* the reaction NbBr5* + SiCl3* → NbBr4* + SiBrCl3* on Si-terminated NbSi2(10-12): rev-vdW-DF2 (remark: further bonds break past the saddle) Nb-Br distance in the transition state (breaking bond) 3.30 Å, Br-Si distance in the transition state (forming bond) 2.74 Å, magnitude of the transition state's imaginary frequency (rigid slab) 123 cm-1, net Bader charge on the adsorbate in the transition state -1.31 e, zero-point correction to the forward barrier 0.00 eV